Simulation summary

Formula, Space group, System, expt., Functional, Result
Zr₂NbB₄, "Immm, orthorhombic", -, -, GGA-PBEsol, average volume per atom 11.3 Å^3/atom
CrRh₄, "I4/m, tetragonal", -, -, PBEsol+DMFT, max. long-lived d moment (PM state) 1.911 Bohr magnetons; largest unscreened (instantaneous) d-shell local moment 2.796 Bohr magnetons; QP mass enhancement 2.178
Ga₂B₂P₃Sb, "R3m, rhombohedral", biaxially strained by +3% in the (0001) plane, -, r²SCAN, average volume per atom 18.4 Å^3/atom
rutile PbO₂, -, shear strain of +3% between the [001] and [110] directions, "unstrained PbO2 (β, P42/mnm): optical gap 1.7 eV", GGA-PBEsol, calculated bandgap 0.00 eV
Sr₂FeWO₆, "Fm3̄m, cubic", spin-restricted, -, BEEF-vdW, relative energy vs. the run started from ferromagnetic order 409.1 meV per Fe atom
Mg₂Mn₂S₃Te, "Cm, monoclinic", uud spin arrangement, -, HSE, maximum site-projected spin moment 4.471 Bohr magnetons; ΔE vs. the calculation with initially parallel spins -79.22 meV per Mn atom
HfAu₈, "I4/mmm, tetragonal", -, -, GGA-PBEsol, average DOS within approximately ±0.2 eV of the Fermi level 0.466 states/eV per atom
PAt₃, "R3̄, rhombohedral", at the lattice parameters of AsAt₃, -, PET-MAD-S 1.6+D3(BJ) (machine-learned potential), B_0 8 GPa